formula	system	functional	remark	result
bare Cu2O(111)	surface Cu atom (bonded to 2 O; 0.9 Å below the adsorbate-free surface's top heavy atom; one of 2 alike) beside reacted trisilylamine (split into H8NSi3 (on Cu and O) and H (on Cu)), coverage 0.81 per nm²	PBEsol ΔSCF on r2SCAN+rVV10 geometries	its lab check passed, but had no case like this; another termination may be more stable; the surface is metastable, as it has a lower form; other products may be lower; less sure for a transition metal in a compound	core-level Cu 2p3/2 binding-energy shift (relative to the substrate's own line) 0.22 eV
α-cristobalite SiO2(101) with 4.9 single silanols per nm²	Cu atom (in C5H7CuO2; bonded to 2 O, and to O of the surface) of the adsorbed product of the step O-H* + Cu(acac)2 → O-Cu(acac)* + Hacac, coverage 0.61 per nm²	r2SCAN ΔSCF on r2SCAN+rVV10 geometries	not checked against measurements; the product may have lower forms; less sure, as electrons probably drifted into a level that the hole pulls down; about the mean of a spin-split line; less sure for a transition metal in a compound	core-level Cu 2p3/2 binding-energy shift (relative to Cu bonded to 2 O and 2 C in gaseous Cu(hfac)(vtms)) -0.30 eV; final-state (screening) part of the Cu 2p3/2 shift (relative to Cu bonded to 2 O and 2 C in gaseous Cu(hfac)(vtms)) -1.72 eV